Calculations on Ni(111) substrate under thermal ALD of Ni (Ni(dmap)2 dose, then HI, then H2) (doses: 10 Pa for 2 s then 100 Pa for 10 s then 100 Pa for 10 s, with 5 s purges, dmap: 1-dimethylamino-2-propoxide) with a mean-field microkinetic model on RPBE//rev-vdW-DF2 (worse than guessing on published processes) (remark: this model missed its lab check; the model has no sink for the precursor's carbon, so any that stays limits growth; no growth of Ni; that may be false, as this functional puts deposition too far uphill) yield a net GPC (Ni, 100 °C) of 0.00 atoms/nm².

With a mean-field microkinetic model on optB88-vdW//rev-vdW-DF2 (worse than guessing on published processes), we obtain for thermal ALD of NiSi on Ni/Si-terminated NiSi(010) (axes b < a < c) from Ni(Me-amd)2, then SiCl4, then H2 (doses: 10 Pa for 2 s then 100 Pa for 10 s then 100 Pa for 10 s, with 5 s purges, Me-amd: N,N'-dimethylacetamidinate) (remark: this model missed its lab check; growth from the precursor alone may be false; the precursor already loosens a ligand as it lands; the model has no sink for the precursor's carbon, so any that stays limits growth; saturation is unsure, as dense layers rebuild the surface; unlimited, CVD-like growth from an endless supply of gas, off the film's composition, with solid C favoured) a net GPC (Ni, 200 °C) of 1.3 atoms/nm², a net GPC (Si, 200 °C) of 0.00 atoms/nm², a net GPC (Ni, 300 °C) of 47 atoms/nm², a net GPC (Si, 300 °C) of 0.010 atoms/nm², a net GPC (Ni, 400 °C) of 1400 atoms/nm² and a net GPC (Si, 400 °C) of 0.44 atoms/nm².